Computed values

reaction Ru(CH3)Cp(CO)2* + O* → Ru(CH3)Cp(CO)* + CO2* on Ru(0001) precovered with 10.1 O per nm², A = 1.59 nm² / harmonic transition-state theory on rev-vdW-DF2 (remark: this method missed its lab check on clean surfaces' barriers; the barrier may be too high, as the path starts above the reactants' lowest state; the barrier may be too low, as DFT didn't follow the whole path; DFT didn't follow the whole path; may be too fast, as any rise to the separated fragments isn't counted) / log₁₀(k_1/s⁻¹), forward step, per site with θ = 1 for each adsorbed reactant, T = 200 °C -4.7 / log₁₀(k_1/s⁻¹), forward step, per site with θ = 1 for each adsorbed reactant, T = 300 °C -1.4 / log₁₀(k_1/s⁻¹), forward step, per site with θ = 1 for each adsorbed reactant, T = 400 °C 1.0
α-Al2O3 in R-3c, C on Al's site next to Cl on O's site, charge 0, C1 symmetry, local vibrational mode: the highest of 2 / r²SCAN (remark: its lab check passed, but had no case like this) / harmonic frequency ω 1087 cm-1 / vibrational frequency in the harmonic approximation with the defect's C labelled as ¹³C rather than ¹²C 1060 cm-1 / ω_harm (¹⁶O→¹⁸O, one O at 1.38 Å from defect C) 1072 cm-1